First-principles data

ordered CdTe0.25Se0.75 in Cm
functional: LDA
remark: doubtful: it includes the strain energy of another functional's geometry
alloy formation enthalpy from the P63mc parent compounds CdSe and CdTe: 12.40 meV per atom